First-principles data

formula  symmetry  case  theory  remark  result
Si–N bond cleavage in the silicon nitride cluster model Si(NH2)3-NHSiH3 by HF with H3PO4 in aqueous solution  -  3 more waters included explicitly, 1 mol dm⁻³ etchant with its components already associated, proceeds associatively  ωB97M-V/C-PCM//B3LYP-D4  this method missed its lab check  G(reactant complex) − G(separated reactants) at 25 °C 4.7 kJ mol⁻¹; G(first intermediate, adduct) − G(separated reactants) at 25 °C -67.4 kJ mol⁻¹; relative Gibbs energy of the adduct INT2 (25 °C, separated reactants as zero) -47.7 kJ mol⁻¹; Gibbs free energy of TS3 (Si-O bond formation) relative to the separated reactants at 25 °C -27.8 kJ mol⁻¹; free energy of adduct intermediate IM3 with respect to the isolated reactants at 25 °C -63.8 kJ mol⁻¹; ΔG_IM4 relative to the sum of the isolated reactants (adduct, T = 25 °C) -120.9 kJ mol⁻¹
an intermediate of the gas-phase ligand exchange Al(CH3)2Cl + BH3 → AlH(CH3)2 + BH2Cl  -  singlet, with both the old and the new bonds  r2SCAN-D4//ωB97X-D3(BJ)  not checked against measurements  298 K enthalpy referenced to the isolated reactants -93.2 kJ mol⁻¹
PbBa  Cmcm, #63  r2SCAN-relaxed structure, c < a < b  LAK  -  Sharvin conductance per unit area through the (111) plane 0.142 ×10¹⁵ S/m²
gaseous BMe2(PH3)  -  name: dimethyl(phosphine)boron  binary-encounter-Bethe (BEB) theory on Hartree-Fock orbitals with an ωB97M-V threshold  not checked against measurements  total ionization cross section at an incident electron energy of 8 eV 0.632 Å²; total ionization cross section at an incident electron energy of 10 eV 1.15 Å²; total ionization cross section at an incident electron energy of 12 eV 1.58 Å²; total ionization cross section at an incident electron energy of 15 eV 2.76 Å²; total ionization cross section at an incident electron energy of 20 eV 5.83 Å²; total ionization cross section at an incident electron energy of 30 eV 9.96 Å²
a vacancy of Hf in free-standing monolayer 1T-HfSe2  -  -  rev-vdW-DF2  depends on the cell's size; not checked against measurements  ΔHf for q = 0 with hcp Hf as the reservoir 5.88 eV; formation energy of the neutral defect under Hf-rich conditions 5.88 eV; formation energy of the neutral defect under Se-rich conditions 2.06 eV
clean surface of Al2O3 in the amorphous phase  -  Cl atom (bonded to Hf; Cl-Hf 2.35 Å) of intact adsorbed HfCl4, adsorbed at a surface density of 0.90 × 10¹⁴ per cm²  HSE06 ΔSCF on r2SCAN+rVV10 geometries  not checked against measurements; one small patch, and a learned potential made the glass; at best metastable, as a reacted form is lower  Cl 2p3/2 CLS vs. Hf-bonded Cl in gas-phase HfCl4 -2.04 eV
monoclinic Hf0.5Zr0.5O2 (P21/c) alloyed with Y and Ta at 3.12% and 3.12% of the metal sites, respectively  -  σ = 0, single SQS configuration, Hf15Zr15YTaO64  r2SCAN+rVV10  -  mean Born charge of yttrium 3.95 e; mean Born charge of hafnium 5.19 e; mean Born charge of zirconium 5.26 e; mean Born charge of tantalum 6.24 e; mean Born charge of oxygen -2.61 e
reaction Mo(PhEt)* + O* → Mo(cyclo[C(CHCH3)CHCHCHCHCH])* + OH* on Mo(111)  -  PhEt: ethylbenzene  harmonic transition-state theory on r2SCAN+rVV10//rev-vdW-DF2  the same calculation in rev-vdW-DF2 missed its lab check on barriers  common logarithm of the rate constant of the forward reaction in s⁻¹ per site, at 200 °C and unit coverages 2.5; common logarithm of the rate constant of the forward reaction in s⁻¹ per site, at 300 °C and unit coverages 4.1; common logarithm of the rate constant of the forward reaction in s⁻¹ per site, at 400 °C and unit coverages 5.3; log10 of the site-normalized backward rate constant in s⁻¹ at unit coverages, 300 °C 7.3
amorphous InGaZnO4 with a low mass density of 5.24 g cm⁻³  -  Zn atom (bonded to 4 O at 1.94 to 2.04 Å), no defects, quench #2  r2SCAN  such values missed their lab check; a learned potential made the glass; the sign means little, as η is near 1  electric quadrupole interaction constant C_Q(⁶⁷Zn) -13.3 MHz; ηQ 0.93
the gas-phase reaction Ga(OtBu)3 + HF → GaF(OtBu)2 + tBuOH  -  -  ωB97M-V//PBE0-D3(BJ)  not checked against measurements  ΔH(298 K) of reaction -19.5 kJ mol⁻¹; free energy change ΔG for the reaction at 298 K, 1 bar -36 kJ mol⁻¹; free energy change ΔG for the reaction at 500 K, 1 bar -49 kJ mol⁻¹; free energy change ΔG for the reaction at 700 K, 1 bar -63 kJ mol⁻¹
bare W(110)  -  F atom (in F5Mo; bonded to Mo) of the adsorbed product of the step MoF6 → MoF5* + F*, coverage 0.88 per nm²  r2SCAN on r2SCAN+rVV10 geometries  the product may have lower forms  ground-state q_Bader(F) -0.62 e; net Bader charge of the core-ionized fluorine atom, core-hole charge included 0.02 e; change in adsorbate Bader electron population from the ground state to the core-hole state (overestimates electron transfer) 0.86
gaseous AlMe2Br  -  name: bromodimethylaluminium  r2SCAN-D4//ωB97X-D3(BJ)  not checked against measurements  AEA 0.56 eV; vertical detachment energy of the anion 1.47 eV